First-principles data

HSE06-D3(BJ)//r2SCAN+rVV10 gives the etch step (*Si)GeH2(OH) + H2O(g) → *SiH + GeH2(OH)2(g) (H2O breaking the last Ge-Si back bond) on slab of Si(111) whose top-layer atoms are each capped with one H (computational cell spanning 1.15 nm² in the surface plane) (remark: not checked against measurements; the reference surface relaxed to a lower form) an adsorption energy of the pre-reaction complex (negative if exothermic) of -0.35 eV, an E(separated products) − E(separated reactants) of 0.34 eV, a ΔE (separated reactants → adsorbed products) of 0.09 eV and a desorption energy of the gas-phase product of 0.25 eV. rev-vdW-DF2//r2SCAN+rVV10 predicts that the reaction O-SiMe3* + OH → O-SiMe2(OH)* + Me (ligand's substitution by a radical; following O-H* + SiMe3(NMe2) → O-SiMe3* + HNMe2; the grafted Si is bonded to one O of the surface) on α-cristobalite SiO2(101) with 4.9 single silanols per nm² (1.63 nm² cell) (remark: not checked against measurements) has a precursor-state adsorption energy before reaction (negative = bound) of -0.23 eV and a reaction energy for the lowest-energy site found, between separated reactants and separated products of -2.09 eV.